DFT results

Formula & Symmetry & Functional & Result \\
\hline
orthorhombic Rb2BePo2 & Ibam & r²SCAN+rVV10 & mean Bader charge (Rb) 0.76 e; mean Bader charge (Be) 1.44 e; mean Bader charge (Po) -1.48 e \\
Y5RhAg4 & P4/mmm & r2SCAN & permittivity at 633 nm (ε1) -3.4; permittivity at 633 nm (ε2) 6.4 \\